Calculated properties

Sc6AlInN8 (space group P2/m), +1% uniaxial strain along [010]; PBE; largest In–ligand distance in the first coordination shell 2.306 angstrom; average strain perpendicular to the loading direction -0.198 %
AuIn3 (space group C2/m), -0.75% (001) biaxial strain; PBEsol; largest In–ligand distance in the first coordination shell 3.548 angstrom; strain perpendicular to the (001) plane 0.680 %
CuIn5S4Se4 (space group Cmm2), -4.5% axial strain in the [010] direction; r2SCAN; largest In–ligand distance in the first coordination shell 2.640 angstrom; average strain perpendicular to the loading direction 1.080 %
InGaPSb (space group Pmm2); PBE; largest In–ligand distance in the first coordination shell 2.802 angstrom
InGa3Al2N6 (space group Cm), +1.5% (001) biaxial strain; PBE; largest In–ligand distance in the first coordination shell 2.187 angstrom; strain perpendicular to the (001) plane -0.753 %
InS (space group C2/m), +0.5% biaxial strain in the (001) plane; PBE+D3(BJ); largest In–ligand distance in the first coordination shell 2.785 angstrom; strain perpendicular to the (001) plane -1.057 %
In2GaAs3 (space group Imm2); PBE; largest In–ligand distance in the first coordination shell 2.677 angstrom
Cu3In2AlO6 (space group C2/m), +4.5% (010) biaxial strain; PBEsol; largest In–ligand distance in the first coordination shell 2.262 angstrom; strain perpendicular to the (010) plane -3.469 %
YSc2InN4 (space group P2/m), -1% axial strain in the [001] direction; PBE; largest In–ligand distance in the first coordination shell 2.399 angstrom; average strain perpendicular to the loading direction 0.221 %
In3AsSb2 (space group Imm2), -0.75% axial strain in the [100] direction; PBE; largest In–ligand distance in the first coordination shell 2.872 angstrom; average strain perpendicular to the loading direction 0.198 %
Pt3In3Sn2 (space group Pmm2), +1% biaxial strain in the (100) plane; PBE (remark: doubtful: the k-mesh, or the interpolation on it, may be too coarse); largest In–ligand distance in the first coordination shell 3.228 angstrom; strain perpendicular to the (100) plane -0.830 %
In4PAs2Sb (space group Pmm2), +2.4% biaxial strain in the (001) plane; PBEsol; largest In–ligand distance in the first coordination shell 2.825 angstrom; strain perpendicular to the (001) plane -2.814 %
Sc2InGaS6 (space group Cm), +1% biaxial strain in the (001) plane; PBEsol; largest In–ligand distance in the first coordination shell 2.803 angstrom; strain perpendicular to the (001) plane -0.811 %
indium sesquioxide (space group Pbcn); PBE; largest In–ligand distance in the first coordination shell 2.328 angstrom
Sc5AlIn2N8 (space group P2), -0.75% (001) biaxial strain; PBEsol; largest In–ligand distance in the first coordination shell 2.405 angstrom; strain perpendicular to the (001) plane 0.356 %
ScInSiGeO7 (space group P1), -2.4% biaxial strain in the (001) plane; PBEsol; largest In–ligand distance in the first coordination shell 2.272 angstrom; strain perpendicular to the (001) plane 2.403 %
In4N3As (space group Pmm2), at 10 GPa; PBEsol; largest In–ligand distance in the first coordination shell 2.151 angstrom; (V − V0)/V0 -7.657 %
In2AlN3 (space group Cmc21), at 10 GPa; PBE; largest In–ligand distance in the first coordination shell 2.165 angstrom; (V − V0)/V0 -5.918 %
InAlS3 (space group Cm), -2% axial strain in the [010] direction; PBE+D3(BJ); largest In–ligand distance in the first coordination shell 2.671 angstrom; average strain perpendicular to the loading direction 0.383 %
Cu2InAlO4 (space group C2/m), -1% (001) biaxial strain; PBEsol; largest In–ligand distance in the first coordination shell 2.184 angstrom; strain perpendicular to the (001) plane 0.883 %
In2NAs (space group Pmn21), +1.2% biaxial strain in the (001) plane; PBE; largest In–ligand distance in the first coordination shell 2.301 angstrom; strain perpendicular to the (001) plane -1.101 %
Ag3CuIn8 (space group C222), -4.5% (001) biaxial strain; r2SCAN; largest In–ligand distance in the first coordination shell 3.937 angstrom; strain perpendicular to the (001) plane 3.453 %
Sc2InN3 (space group C2/m), +1.6% biaxial strain in the (001) plane; PBE; largest In–ligand distance in the first coordination shell 2.375 angstrom; strain perpendicular to the (001) plane -1.160 %
Au4InBi (space group R3); PBEsol (remark: doubtful); largest In–ligand distance in the first coordination shell 3.547 angstrom
In2Al2AsPSb2 (space group Pmm2), -3% uniaxial strain along [100]; PBE; largest In–ligand distance in the first coordination shell 2.801 angstrom; average strain perpendicular to the loading direction 0.958 %
InGaAsSb (space group Pmm2), +2.4% biaxial strain in the (100) plane; PBEsol; largest In–ligand distance in the first coordination shell 2.801 angstrom; strain perpendicular to the (100) plane -1.563 %
In2GaSb3 (space group Imm2), -4.5% axial strain in the [010] direction; r2SCAN; largest In–ligand distance in the first coordination shell 2.817 angstrom; average strain perpendicular to the loading direction 1.179 %
AgInCl4 (space group C2/m), -0.75% (100) biaxial strain; PBE+D3(BJ); largest In–ligand distance in the first coordination shell 2.602 angstrom; strain perpendicular to the (100) plane 0.601 %
In5Al3P7As (space group Cm), +1.5% (001) biaxial strain; PBEsol; largest In–ligand distance in the first coordination shell 2.610 angstrom; strain perpendicular to the (001) plane -1.678 %
In2GaAlO6 (space group Cm), -1.2% axial strain in the [100] direction; PBE; largest In–ligand distance in the first coordination shell 2.364 angstrom; average strain perpendicular to the loading direction 0.416 %
InAlSb2 (space group Amm2); r2SCAN; largest In–ligand distance in the first coordination shell 3.298 angstrom
Y3Sc2InN6 (space group Cm), -1% (001) biaxial strain; PBEsol; largest In–ligand distance in the first coordination shell 2.456 angstrom; strain perpendicular to the (001) plane 0.610 %